DFT results

Compound  Symmetry  Case  Functional  Remark  Elastic strain energy [meV/atom]  Uniaxial stress (+ tensile, − compressive) [GPa]
TeSe2  C2  +1.6% uniaxial strain along [010], other dimensions held  rVV10  doubtful: it relaxed to a cell whose proportions differ from the given one's by over 8%  0.872  0.564